DFT results

DFT-r2SCAN gives Ac1 Li1 N4 Zr2 [Cmcm] an atomic volume of 13.0 A^3/atom.
DFT-r2SCAN gives S1 Sb1 U1 [P4/nmm] a λ_dip (reflectance) of 480 nm and a dip reflectance of 31 %.
DFT-r2SCAN predicts that Au1 Ca2 Cu1 [P21/m] has a reflectivity for light of wavelength 450 nm of 51 %, a reflectivity for light of wavelength 550 nm of 56 %, a reflectivity for light of wavelength 633 nm of 55 % and a reflectivity for light of wavelength 650 nm of 56 %.
r²SCAN+rVV10 gives At1 La1 S1 [R-3m] a ⟨V_Bader⟩(La) of 22.3 Å^3, a ⟨V_Bader⟩(S) of 30.6 Å^3 and a ⟨V_Bader⟩(At) of 55.5 Å^3.
DFT-r2SCAN gives Sr2Ca6Pd [Fm-3m] an interband contribution to ε2 at 0.5 eV of 63, an interband contribution to ε2 at 0.75 eV of 36, an interband contribution to ε2 at 1 eV of 22, an interband contribution to ε2 at 1.25 eV of 15, an interband contribution to ε2 at 1.5 eV of 11 and an interband contribution to ε2 at 2 eV of 5.0.
r²SCAN+rVV10 gives H2 I2 Pa1 [R-3m] an unsigned on-site spin magnetic moment (Pa, w/ SOC) of 0.69 μB and a total spin magnetization with SOC of 0.97 μB per formula unit.
DFT-r2SCAN predicts that Ca2 Cu7 Ga3 [P2/m] has a Ca 3d contribution to N(EF) in states per eV per Ca atom of 0.46, a Cu 3d contribution to N(EF) in states per eV per Cu atom of 0.12, a Ga 4s contribution to N(EF) in states per eV per Ga atom of 0.056 and a Ga 4p contribution to N(EF) in states per eV per Ga atom of 0.61.
r²SCAN+rVV10 gives Au2 Bi4 Pd1 [R-3m] an E_f of -0.05 eV per atom.
DFT-HSE06 predicts that Cl6 Cs1 Li1 U1 [P312] has a calculated band gap Eg of 3.30 eV.
DFT-r2SCAN gives Au3 Fe1 Pd2 [P-1] a Fe 3d contribution to N(EF) in states per eV per Fe atom of 0.93, a Pd 4d contribution to N(EF) in states per eV per Pd atom of 0.29 and an Au 5d contribution to N(EF) in states per eV per Au atom of 0.11.
DFT-r2SCAN gives NbNiAu [P-6m2] an interband contribution to ε2 at 3 eV of 20 and an interband contribution to ε2 at 5 eV of 5.6.
r²SCAN+rVV10 predicts that Br6 Np1 Se4 [P-1] has a number of 6d electrons per neptunium atom in filled states of 2.2, a number of 5f electrons per neptunium atom in filled states of 3.9, a Np 5f-band center vs. VBM (occupied states) of -0.87 eV, a number of 4p electrons per selenium atom in filled states of 3.8, a number of 4p electrons per bromine atom in filled states of 5.3 and a Br 4p-band center vs. VBM (occupied states) of -1.86 eV.
DFT-r2SCAN gives Br2 I4 Th1 Tl2 [C2/m] a r²SCAN energy gap without spin-orbit interaction of 3.15 eV.
r²SCAN+rVV10 predicts that Mg8InBi6 [R-3] has a G-modulus of 16.1 GPa, an elastic modulus (E) of 42.7 GPa, a negative ratio of transverse to axial strain of 0.32, a volumetric mass density of 6.13 g/cm³, a bulk modulus of 40.5 GPa and a universal anisotropy index A^U of 0.28.
r²SCAN+rVV10 predicts that Ge1 Rb4 Se6 Si1 [Cm] has an E_f of -1.08 eV per atom.
r²SCAN+rVV10 gives Ag1 Li1 Te4 Y2 [P2/m] a number of 4d electrons per silver atom in filled states of 9.9, an Ag 4d-band center vs. VBM (occupied states) of -3.61 eV, a number of 4d electrons per yttrium atom in filled states of 1.8, a number of 5s electrons per tellurium atom in filled states of 1.7, a Te 5s-band center vs. VBM (occupied states) of -10.68 eV and a number of 5p electrons per tellurium atom in filled states of 4.8.
DFT-r2SCAN predicts that B2 Nb1 Ni2 Ta1 [Amm2] has a bulk resistivity times mean free path along the axis where the product is largest of 37.0 ×10⁻¹⁶ Ω m².
DFT-r2SCAN predicts that Hf1 O1 Zr4 [C2/c] has an interband contribution to ε2 at 0.5 eV of 63, an interband contribution to ε2 at 0.75 eV of 50, an interband contribution to ε2 at 1 eV of 39, an interband contribution to ε2 at 1.25 eV of 31, an interband contribution to ε2 at 1.5 eV of 26 and an interband contribution to ε2 at 2 eV of 24.
DFT-r2SCAN gives Ca2 Ge3 Ir4 Nb1 [P-4m2] an E_f of -0.70 eV per atom.
DFT-r2SCAN predicts that Co1 N1 Ta3 [P-1] has a C24 of 1.3 GPa, a C25 of -5.0 GPa, a C26 of -16.0 GPa, a C34 of -9.7 GPa, a C35 of -7.3 GPa and a C36 of 0.0 GPa.
r²SCAN+U+rVV10 gives H2 I3 Ti1 [P63/mmc] a mean-field critical temperature of 441 K, a paramagnetic Curie–Weiss temperature of -477 K, a magnon bandwidth of 219 meV and a spin-wave velocity vsw (maximum) of 110 km/s.
r²SCAN+rVV10 gives Au2 Ba1 Bi1 Sb1 [P21/m] a DOS(EF) (with SOC) of 0.32 per eV per atom.
r²SCAN+rVV10 predicts that Au4 K1 P2 Rb1 [I-4m2] has an energy spacing of the two uppermost valence bands of 0.00 eV.
DFT-r2SCAN predicts that Bi1 Ta1 Ti2 [P4/mmm] has a ⟨V_Bader⟩(Ti) of 12.6 Å^3, a ⟨V_Bader⟩(Ta) of 22.9 Å^3 and a ⟨V_Bader⟩(Bi) of 27.2 Å^3.